First-principles data

compound, space group, case, method, remark, result
Fr2KHoCl6, "Fm-3m, cubic", -, HSE06, 4f levels left out, computed lowest direct bandgap 6.41 eV; computed band gap with SOC 6.38 eV; computed smallest direct gap including spin–orbit coupling (SOC) 6.38 eV
Sr2CuGeSi2, "Fmmm, orthorhombic", -, r2SCAN, -, ΔH_f -0.57 eV atom⁻¹
Gd2Pd2Pb, "P4/mbm, tetragonal", -, r2SCAN, -, 5d-projected local density of states at the Fermi level per eV per gadolinium atom 0.65; 4f-projected local density of states at the Fermi level per eV per gadolinium atom 0.042; 4d-projected local density of states at the Fermi level per eV per palladium atom 0.12; 6s-projected local density of states at the Fermi level per eV per lead atom 0.032; 6p-projected local density of states at the Fermi level per eV per lead atom 0.40
Nb2Cr3Si, "P63/mmc, hexagonal", -, r2SCAN, -, product of resistivity and electron mean free path along the least favourable axis 23.6 ×10⁻¹⁶ Ω m²
Cs2KRuO4, "I-4, tetragonal", -, r2SCAN, -, electron effective mass m* 19.00 m₀
CaMnNiP2, "I-4m2, tetragonal", -, r2SCAN, -, closest Mn–P contact distance 2.33 Å; closest Ni–P contact distance 2.33 Å; closest Ca–P contact distance 3.03 Å
TlNbO3, R-3, -, r²SCAN+rVV10, -, K_0 50 GPa
Sr4SnRuO8, "P4/mmm, tetragonal", recoil-free γ-ray resonance absorption by tin-119, r2SCAN, -, Sn isomer shift δ (vs. CaSnO3 or SnO2) 0.01 mm/s; quadrupole splitting (QS) at the Sn site 0.00 mm/s; tin electric field gradient (V_zz) -0.006 ×10²¹ V/m²; EFG asymmetry parameter η at the Sn site 0.00
YPt4Au8, "I4/mmm, tetragonal", -, r2SCAN, -, L* 79; a* 1; yellowness (b*) 3; CIELAB chroma C* 3
C18H15Br2Sb, "Fdd2, orthorhombic", -, r²SCAN+rVV10, -, antimony electric field gradient (V_zz) 37.1 ×10²¹ V/m²; EFG asymmetry parameter η at the Sb site 0.10; unsigned quadrupole coupling constant (QCC) of Sb 487 MHz; highest Sb NQR frequency 146 MHz; bromine electric field gradient (V_zz) 35.3 ×10²¹ V/m²; EFG asymmetry parameter η at the Br site 0.02
LaZnAsO, "R-3m, rhombohedral", -, r2SCAN, -, pressure coefficient of the band gap dE_g/dP 32.2 meV/GPa; computed change in band gap per unit volumetric strain -2.90 eV; computed volume deformation potential of the minimum direct band gap -2.90 eV; incompressibility K 90.1 GPa
Fr2Pb2O3, "I213, cubic", -, HSE06, -, computed lowest direct bandgap 2.50 eV; computed band gap with SOC 1.88 eV; computed smallest direct gap including spin–orbit coupling (SOC) 1.88 eV